Simulation summary

formula, space group, case, functional, remark, result
M-phase (P21/c) ZrO₂ (010) film with 5 layers of metal ions and vacuum on both sides, -, clean surface, r2SCAN+rVV10, not checked against measurements; it may have no barrier to the lower form; only metastable, "effective co-ordination number of cation layer 1, counting inwards from the face whose vacuum level is higher 5.2; effective co-ordination number of cation layer 2, counting inwards from the face whose vacuum level is higher 6.5; effective co-ordination number of cation layer 3, counting inwards from the face whose vacuum level is higher 6.6; effective co-ordination number of cation layer 4, counting inwards from the face whose vacuum level is higher 6.6; effective co-ordination number of cation layer 5, counting inwards from the face whose vacuum level is higher 5.1"
clean Mo(110), -, "Si atom (in C4H12NSi; bonded to N and 2 C, and to 2 Mo of the surface) of reacted SiMe3(NMe2) (split into C4H12NSi (on Mo) and CH3 (on Mo)), coverage 0.89 × 10¹⁴ cm⁻²", RPBE ΔSCF on r2SCAN+rVV10 geometries, "its lab check passed, but had no case like this; other products may be lower", BE(Si 2p3/2) relative to the Fermi edge with single-line experimental calibration 100.31 eV
Si-I, -, "In-vacancy complex, charge -2, spin 1/2, about C2h symmetry, nucleus: Si with 4 Si at 2.36 to 2.38 Å, 3.94 Å from the atom with the most spin, mean of 4 alike", DD-PBE0 on HSE06 geometries, the isotropic part lacks core polarization, ²⁹Si isotropic hf coupling (Axx + Ayy + Azz)/3 -8.95 MHz; anisotropic ²⁹Si hyperfine constant b (A∥ = a + 2b) -1.33 MHz
chlorine incorporated in place of oxygen in a low-density amorphous InGaZnO₄ network (mass density 5.24 g/cm³), -, "Fermi level at the CB minimum, reservoirs ½Cl₂ and ½O₂", HISS, "a learned potential made the glass; not checked against measurements; some of its traps are shallow in r2SCAN, and may ionise in a larger cell", standard deviation of the site-dependent formation energy for the charge state q = -1 0.41 eV
non-polar orthorhombic (Pbcn) Hf0.5Zr0.5O2 with Sc on 12.5% of the cation sites and Ta on 12.5% of the cation sites, -, "stress-free, one quasi-random Hf12Zr12Sc4Ta4O64 cell", HSE06 on r2SCAN+rVV10 geometries, not checked against measurements, relative energy (polar Pca2_1 phase = 0) -17.3 meV per formula unit
conversion of the SiClOC(CH₃)(CHC(CH₃)(O)) adsorbate to acetylacetonate and SiCl adspecies at the Ru/Si-terminated (110) surface of the CsCl-type phase of RuSi, -, acac: acetylacetonate, harmonic transition-state theory on r2SCAN+rVV10//rev-vdW-DF2, the same calculation in rev-vdW-DF2 missed its lab check on barriers; no saddle was found on the path, log₁₀ of the forward rate constant kf (s⁻¹) at 200 °C 6.3; log₁₀ of the forward rate constant kf (s⁻¹) at 300 °C 7.7; log₁₀ of the forward rate constant kf (s⁻¹) at 400 °C 8.7; log10 of the backward rate constant in site⁻¹ s⁻¹ at 300 °C and unit coverages 11.4
SiOF⁺ formation via neutral loss of OH from SiOF(OH)⁺ in the gas phase, -, -, ωB97M-V//ωB97X-D3(BJ), not checked against measurements, fragmentation energy at 0 K 4.48 eV
solid Ga(iPr-guan)3, -, "hypothetical molecular crystal, P1̄, primitive cell containing 2 f.u., structure prototype: the In analog", r2SCAN+rVV10//rev-vdW-DF2, the same calculation in rev-vdW-DF2 missed its lab check on differences between like compounds, "static energy of sublimation ΔE_sub, phonons and molecular vibrations excluded 158.1 kJ/mol; heat of sublimation at 298 K (approximated as static energy − 2RT) 153.2 kJ/mol"
transition state in the aqueous cleavage of the Ge-H bond of GeH3-H by F⁻, -, "3 further explicit waters, etchant at 1 mol/L, direct path with no adduct; at this point: Ge-F forms, Ge-H breaks and H transfer", B3LYP-D4/C-PCM, -, Ge–H_LG distance (LG: leaving group) 2.068 Å; magnitude of the unstable-mode frequency 642 cm⁻¹; d(Ge–F) of the forming bond 1.884 Å; angle between the forming bond and the leaving-group bond 177 °
a free-standing (011) film of 4 cation layers cut from polar orthorhombic (Pmn21) HfO2, -, "indexed on a 3.4 × 5.1 × 3.8 Å cell, bare, faces named by its polarization as cut", r2SCAN+rVV10, "not checked against measurements; the film left that phase as it relaxed, and what it became depends on the search", "interplanar spacing of cation planes 1 and 2, indexed from the surface the polarization points toward 3.164 Å; interplanar spacing of cation planes 2 and 3, indexed from the surface the polarization points toward 3.155 Å; interplanar spacing of cation planes 3 and 4, indexed from the surface the polarization points toward 3.164 Å"
one added water molecule (whole or as two hydroxyls) in amorphous In-Zn oxide (In:Zn = 5:1), -, "at a site beside a void where it rests at charge 0 as two hydroxyls, with O bonded to Zn at 2.01 Å, Zn at 2.06 Å, In at 2.16 Å, and O bonded to In at 2.25 Å, In at 2.27 Å, In at 2.28 Å, Fermi level at the conduction band minimum, against water vapour", DFT-HSE06, "a learned potential made the glass; not checked against measurements, and a related check on crystals missed; without dispersion; one site in one model; includes a lasting rearrangement of the glass", defect formation energy E^f[X^q] for q = 0 -1.29 eV
the reaction SiHCl3* → SiCl3* + H* on Ni-terminated δ-Ni2Si(100) (axes b < a < c), -, -, RPBE//rev-vdW-DF2, it probably has a faster way to split, "intrinsic activation energy of the surface step, from the adsorbed reactant 0.06 eV; energy of the activated complex relative to the reactant in the gas phase -0.56 eV"
tetragonal rutile SnO₂, -, "substitutional N on the O site next to substitutional N on the O site, lowest-energy configuration for each charge state", DFT-r2SCAN, the supercell may bias an open shell's anisotropy; not checked against measurements, "formation energy shift per percent of tensile biaxial (001) strain, q = +2, at EF = EV -4 meV/%; strain derivative of the defect formation energy for uniaxial stress along [100] (tensile strain positive), charge state +2, EF at the VBM, minimum over defect orientations -43 meV/%; max. dE_f/dε over orientations (uniaxial stress ∥ [100], tensile ε > 0, q = +2, EF = E_VBM) 41 meV/%"
a-Si₃N₄ slab terminated by NH₂ (4.3 nm⁻²) and NH (4.3 nm⁻²), -, "1-octanethiol adsorbed, 2.33 nm² surface unit cell", HSE06-D3(BJ)//r2SCAN+rVV10, not checked against measurements; one patch of a glass that a learned potential made; the slab has a lower form, E_ads of the molecule (negative = bound) -1.20 eV
Al₂O₃ (aluminum oxide), R3̄c, "(0001) cleavage, α-Al2O3 structure type, two aluminum-terminated surfaces, bulk layer spacing 0.48 Å at the cut", DFT-r2SCAN, on a k-mesh that may miss the band edges, calculated Eg in the large-separation limit of rigid cleavage 0.64 eV
"Ru(0001), with a quarter layer of O in hcp hollows (2×2)", -, "Al atom (in CH3Al; bonded to C, and to O and 2 Ru of the surface) of reacted AlHMe2 (split into CH4Al (on O and Ru) and CH3 (on Ru)), coverage 0.99 per nm²", RPBE ΔSCF on r2SCAN+rVV10 geometries, "its lab check passed, but had no case like this; its calibration, in a metal, may not carry over; other products may be lower", BE(Al 2p3/2) relative to the Fermi edge with single-line experimental calibration 73.09 eV
a-SiO₂ slab with 4.1 surface OH per nm², -, "reaction O-H* + MoO2Br2 → O-MoO2Br* + HBr at a full inhibitor layer of bis(dimethylamino)dimethylsilane (bound by SiMe2(NMe2)2 + H* → SiC4H12N* + C2H7N; 2.1 per nm²), less one molecule per cell,, 1.45 nm² surface unit cell", r2SCAN+rVV10, an unconfirmed saddle; one patch of a glass that a learned potential made; the reference layer relaxed to a lower form; the slab has a lower form, reacting H-Br distance at the transition state 1.53 Å; reacting Mo-O distance at the transition state 2.03 Å; reacting O-H distance at the transition state 1.47 Å; reacting Mo-Br distance at the transition state 3.74 Å
electron-impact fragmentation of free [MgBr₂]2 into the MgBr₂⁺ cation and the MgBr₂⁻ anion, -, -, PBE0-D3(BJ)//ωB97X-D3(BJ), not checked against measurements, thermochemical threshold Eth(0 K) 10.64 eV
solid Hf(C4H9Se)2(C5H5)2 (C4H9Se has SMILES CC(C)(C)[Se-]), -, "molecular crystal, space group P41212, 4 formula units per primitive cell, hypothetical packing copied from the Zr analogue", r2SCAN+rVV10//rev-vdW-DF2, the same calculation in rev-vdW-DF2 missed its lab check on differences between like compounds; melting and decomposition are ignored, log10 of the 25 °C saturation vapor pressure in Pa -6.7; log10 of the 150 °C saturation vapor pressure in Pa 0.4; log10 of the 200 °C saturation vapor pressure in Pa 2.2; log10 of the 250 °C saturation vapor pressure in Pa 3.6; sublimation temperature at 1 Torr vapor pressure 471 K
reaction Ti(Cp)* → Ti(cyclo[CCHCHCHCH])* + H* on N/Ti-terminated TiN(100), -, -, optB88-vdW//rev-vdW-DF2, this method puts whole depositions too far uphill, reaction energy for separately adsorbed reactants and products 0.89 eV
Rh, Fm3̄m, substitutional Pd dopant, RPBE + defect scattering theory, -, Δρ0/c in the dilute limit 0.668 μΩ cm per at.%
wurtzite AlN with a B cation site fraction of 25% and every dopant column along c fully occupied, -, "free of stress, Al₃₆B₁₂N₄₈ per cell, coherent 180° polarization switching through the hexagonal layered form", DFT (LDA), not checked against measurements, "energy of the switched state relative to the initial state, with the dopant sites unchanged 0.0 meV per formula unit"
nitrogen substituting for oxygen in amorphous indium gallium zinc oxide (In:Ga:Zn = 1:1:2), -, avg. over sites, DFT-HSE06, "a learned potential made the glass; not checked against measurements, and a related check on crystals missed; a single hole may be bound too weakly", correlation energy U including structural relaxation 0.03 eV
amorphous Zr₂Al₂O₇ network, -, "reaction Al-O + HF → Al-F + H-O of one molecule with one Al-O bond, at one 2 Å bond picked as typical, with the attacked Al bonded to 6 O, and the leaving O to 2 Al and 1 Zr at angles of 98° and 126° to the bond, before the molecule comes", r2SCAN+rVV10, a learned potential made the glass, atoms-in-molecules (AIM) charge on the Al undergoing attack 2.52 e; net Bader charge on the departing O -1.55 e